- Mg2Zn3CdSe4Te2 (P1, no. 1): vdW-DF-cx (remark: doubtful: it includes the strain energy of another functional's geometry) formation energy from the elements -0.70 eV per atom